{"formula": "corundum (Al2O3)", "case": "cerium dopant on an aluminum site, direction-averaged, q = +1, n_def = 1e20 cm⁻³, carrier-phonon scattering not included", "xc": "HSE06 (partly with r2SCAN force constants) + T-matrix and Boltzmann transport", "remark": "the same calculation in r2SCAN missed its lab check on dopants that give free carriers; the defect's scattering is probably a little low; may not be converged in the phonon mesh", "reduction in lattice thermal conductivity at room temperature [%]": 34, "300 K thermal resistivity rise due to defects [m K/kW]": 14}
{"formula": "Al-substituted In2O3 (Ia-3, 6.25% of the In sublattice, dopant concentration 1.9×10²¹ cm⁻³)", "case": "periodic neutral impurity centers of point group -3, first coordination shell of 6 O, pristine r2SCAN lattice vectors, non-SOC calculation", "xc": "TASK on r2SCAN geometries", "remark": "not checked against measurements; another form is close in energy, and other methods may prefer it", "zone-folding-corrected conduction-band group velocity relative to the undoped band's, at the Fermi level that one electron per dopant would give": 0.97, "Bloch character of the unfolded conduction band at the filling level for one electron per dopant atom [%]": 97, "Al-derived fraction of the conduction band (CB) at the nominal Fermi level for one electron per impurity [%]": 0.6, "pre-doping CB weight on the replaced atom at EF for 1 e⁻ per dopant [%]": 3.4}
{"formula": "MgO", "case": "carbon dopant on an oxygen site, charge -2, Oh symmetry", "xc": "PBEsol at r2SCAN's lattice", "mean C–Mg distance (defect C to 6 Mg neighbours) [angstrom]": 2.058}
{"formula": "gaseous MoEt", "case": "name: ethylmolybdenum", "xc": "ωB97M-V//ωB97X-D3(BJ)", "Mo(5s) character of the attached electron's orbital at the anion's equilibrium geometry [%]": 82, "Mo(4d) character of the attached electron's orbital at the anion's equilibrium geometry [%]": 5, "added-electron orbital character not attributable to occupied free-atom shells (geometry-optimized anion) [%]": 11, "RMS orbital radius of the additional electron in the relaxed negative ion [angstrom]": 3.0}
{"formula": "gaseous Nb(NH2)2", "case": "name: diamidoniobium", "xc": "PBE0-D3(BJ)//ωB97X-D3(BJ)", "remark": "the doublet is spin-contaminated, so the true gap may differ much", "doublet-state electronic energy with respect to the quartet state [eV]": 0.41}
{"formula": "InGaZnO4 (amorphous, low density, 5.53 g/cm³)", "case": "In atom (with a share of the trapped electrons; neighbours O at 2.15, 2.15, 2.27 and 2.45 Å; nearest metal In at 2.97 Å; 3.25 Å from the defect) at interstitial H (charge -1; as a hydroxyl; nearest metals Ga at 2.4 Å, In at 2.6 Å, In at 2.7 Å, Ga at 2.7 Å and Ga at 2.9 Å)", "xc": "HSE06 ΔSCF on r2SCAN geometries", "remark": "not checked against measurements; a learned potential made the glass; metals trap two of the electrons, and in HSE06 such forms are almost never as stable as charge +1; without the cell's charged background, about 0.2 eV higher per unit of positive charge", "ΔEB(In 3d) with respect to the pristine-film In average [eV]": -0.65}
{"formula": "absorbed moisture (a single H2O, molecular or as two -OH groups) in amorphous indium-gallium-zinc oxide with a metal atom ratio of 2:3:1", "case": "at a site beside a void where it rests at charge 0 as two hydroxyls, with O bonded to Ga at 2.03 Å, In at 2.29 Å, In at 2.57 Å, and O bonded to Zn at 2.08 Å, In at 2.16 Å, Ga at 2.28 Å", "xc": "HSE06", "remark": "a learned potential made the glass; not checked against measurements, and a related check on crystals missed; one site in one model", "energy change on splitting the molecule into two hydroxyl groups [eV]": -0.46}
{"formula": "bare C54-TiSi2(001)", "case": "surface Si atom (bonded to 2 Si and 4 Ti, and to Hf of the adsorbate; level with the adsorbate-free surface's top heavy atom) beside intact adsorbed HfCp(NMe2)3, coverage 0.64 per nm²", "xc": "r2SCAN ΔSCF on r2SCAN+rVV10 geometries", "remark": "its lab check passed, but had no case like this; the thin slab distorts; the surface is metastable, as it has a lower form; partly dissociated, with a bond stretched by over 18%", "silicon 2p3/2 electron binding energy below the Fermi level after calibration against a single experimental peak [eV]": 98.86, "XPS chemical shift of Si 2p3/2 from the substrate component [eV]": -0.11, "initial-state component of the Si 2p3/2 binding energy shift with respect to the substrate line [eV]": -0.01, "relaxation contribution to the Si 2p3/2 chemical shift with respect to the substrate peak [eV]": -0.10}
{"formula": "amorphous ternary oxide containing indium and zinc in a mole ratio of 1 to 3", "case": "O atom (bonded to 1 In and 3 Zn; to 4 Zn without the defect; 3.84 Å from the defect) at interstitial H (charge -1; as a hydroxyl; nearest metals Zn at 2.0 Å, Zn at 2.2 Å, Zn at 2.6 Å, In at 2.6 Å and Zn at 2.7 Å)", "xc": "LAK on r2SCAN geometries", "remark": "such values missed their lab check; a learned potential made the glass; it may ionize in a larger cell; metals trap two of the electrons, and in HSE06 such forms are almost never as stable as charge +1", "C_Q(¹⁷O) [MHz]": 3.20}
{"formula": "HfZrO4", "sg": "Pc", "case": "vacancy–vacancy defect pair (V_Zr–V_O), ordered alloy, ground-state structure in each charge state", "xc": "HSE06", "remark": "an unsure charge correction; not checked against measurements", "relaxation volume for q = -4, EF at the VBM [Å3]": 9.0, "relaxation volume (charge state -4, electron reservoir at the CBM) [Å3]": 2.1}
{"formula": "(2×2)-O_hcp/Ru(0001) at θ_O = 0.25", "case": "F atom (bonded to 3 Ru of the surface) of reacted NF3 (split into FN (on Ru) and 2 × F (on Ru)), at a coverage of 0.99/nm²", "xc": "RPBE ΔSCF on r2SCAN+rVV10 geometries", "remark": "its lab check passed, but had no case like this; other products may be lower", "fluorine 1s electron binding energy below the Fermi level after calibration against a single experimental peak [eV]": 683.05}
{"formula": "BaTl4", "sg": "C2/m", "case": "r2SCAN-relaxed structure, b < c < a", "xc": "LAK + Boltzmann transport with a constant relaxation time", "remark": "the same calculation in r2SCAN missed its lab check on Hall coefficients for a constant mean free path", "orientation-averaged normal Hall coefficient at 295 K (low field, negative for n-type conduction) [×10⁻¹⁰ m³/C]": 1.71}
{"formula": "CsCl-type RuSi", "sg": "Pm-3m", "xc": "r2SCAN+rVV10//rev-vdW-DF2", "ΔHf(298 K), harmonic approximation [eV per atom]": -0.665}
{"formula": "OH-terminated α-cristobalite SiO2(101) with 4.9 single Si-OH groups per nm²", "case": "loss peak (mostly the O-H stretch of OH bonded to Si) in the infrared difference spectrum (after less before, reacting groups only, field normal to the surface, 20 cm-1 line width) of the step O-H* + Hf(MeCp)2Me(OMe) → O-Hf(MeCp)2(OMe)* + CH4, in-plane cell area of 1.6 nm²", "xc": "r2SCAN+rVV10", "remark": "not checked against measurements; the product may have lower forms", "equivalent single-line IR intensity of the bleach (peak-height basis, per cell) [km/mol]": 8.9}
{"formula": "the gas-phase dissociation CFBr2 → CFBr + Br", "xc": "CCSD(T)//ωB97X-D3(BJ)", "remark": "not checked against measurements", "BDE(0 K) [eV]": 1.83}
{"formula": "Mo6 cluster on Cu(111)", "case": "best structure from the search, no reaction with the substrate", "xc": "RPBE", "remark": "the same calculation in r2SCAN+rVV10 missed its lab check; a larger cell may hold a lower, longer shape; rests on an intact structure that is metastable against reacting with the surface", "energy gain per atom on clustering of isolated adatoms (positive if clustering is favorable) [eV]": 1.89, "energy required to detach a single atom from the cluster onto the bare surface as an isolated adatom [eV]": 2.76, "E_f/atom, referenced to the bulk metal [eV]": 1.73, "E_bind per atom, free-atom reference (positive = stable) [eV]": 3.92, "reaction energy for dissociation into adsorbed fragments of 4 and 2 atoms [eV]": 1.78, "reaction energy for dissociation into adsorbed fragments of 3 and 3 atoms [eV]": 1.73}
{"formula": "clean W(110)", "case": "inhibitor layer of methoxytrimethylsilane (bound by SiMe3(OMe) → SiC4H11O* + ½ H2), A = 1.48 nm² per cell", "xc": "rev-vdW-DF2//r2SCAN+rVV10", "remark": "r2SCAN+rVV10 missed its lab check on layers' densities and losses; a molecule has in effect broken", "ΔE_rxn per added molecule, 1.3 → 2 nm⁻² [eV]": -1.48, "ΔE_rxn per added molecule, 2 → 2.7 nm⁻² [eV]": -0.52, "ΔE_rxn per added molecule, 2.7 → 3.4 nm⁻² [eV]": 1.33}
{"formula": "monoclinic HfO2", "case": "nitrogen–silicon defect pair (N_i–Si_Hf), charge +2, C1 symmetry, atom: the defect's Si, with 4 O and 1 N as neighbours", "xc": "r2SCAN", "largest principal self-force constant with all other atoms frozen [eV/Å²]": 47.5, "second-largest eigenvalue of the single-atom Hessian (all other atoms frozen) [eV/Å²]": 39.1, "lowest eigenvalue of the single-atom Hessian (all other atoms frozen) [eV/Å²]": 22.5}
{"formula": "AlN", "case": "arsenic dopant on an aluminum site, charge -3, spin 1/2, about C1 symmetry, nucleus: Al with 4 N at 1.86 to 1.90 Å, 4.8 Å from the atom with the most spin", "xc": "PBEsol on HSE06 geometries", "remark": "this charge is never the stable one; the isotropic part lacks core polarization", "²⁷Al isotropic hyperfine coupling constant [MHz]": 18.5, "²⁷Al anisotropic hyperfine constant b (A∥ = a + 2b) [MHz]": 1.48}
{"formula": "Cl-terminated Si(100)-(2×1) (one Cl per dimer atom)", "case": "etch step (*Si)2(*SiCl)SnCl + HCl(g) → (*Si)2SnCl2 + *SiHCl (HCl breaking the Sn-Si dimer bond; Sn in place of the reacting Si atom), simulation cell of 1.18 nm²", "xc": "HSE06-D3(BJ)//r2SCAN+rVV10 with a ωB97M-V cluster correction", "remark": "not checked against measurements", "adsorption energy of the pre-reaction complex (negative if exothermic) [eV]": -0.18, "ΔE_rxn from isolated reactants to product [eV]": 0.15}
{"formula": "amorphous In-Ga oxide (In:Ga = 1:2)", "case": "Ga atom (bonded to 4 O; 3.03 Å from the defect) at an O vacancy holding one H (charge +1; as H on metal; the missing O was bonded to 4 Ga; nearest metals Ga at 1.8 Å, Ga at 2.0 Å, Ga at 2.2 Å, Ga at 2.2 Å and Ga at 3.3 Å)", "xc": "HSE06 on r2SCAN geometries", "remark": "such values missed their lab check; a learned potential made the glass", "⁷¹Ga quadrupole coupling C_Q (eQV_zz/h) [MHz]": 9.8}
{"formula": "isolated neutral Ne–Nb atom pair", "case": "most stable electronic state found, E = 0 for the dissociated atoms", "xc": "scalar-relativistic ωB97M-V", "remark": "not checked against measurements", "V(r = 0.5 Å) [eV]": 843.4, "V(r = 0.6 Å) [eV]": 471.9, "V(r = 0.7 Å) [eV]": 268.3, "V(r = 0.8 Å) [eV]": 160.4, "V(r = 0.9 Å) [eV]": 101.3, "V(r = 1 Å) [eV]": 66.39}
{"formula": "β-Si3N4(0001) with 6.0 NH2 and 6.0 NH per nm²", "case": "gain peak (mostly the N-H stretch of NH bonded to two Si) in the infrared difference spectrum (after less before, reacting groups only, field normal to the surface, 20 cm-1 line width) of the step N-H* + MoCl5 → N-MoCl4* + HCl, 1.5 nm² cell", "xc": "r2SCAN+rVV10", "remark": "such values missed their lab check in r2SCAN+rVV10; the product may have lower forms", "harmonic frequency [1/cm]": 3472}
{"formula": "V- and N-doped o-ZrO2 (Pca2₁), V on 12.5% of cation sites and N on 6.25% of anion sites", "case": "unstressed, disorder represented by a single Zr28V4O60N4 quasirandom cell", "xc": "PBEsol", "remark": "not checked against measurements; a more distorted form of the stress-free polar phase is lower", "Hill-averaged bulk modulus [GPa]": 179, "shear modulus G (VRH) [GPa]": 73}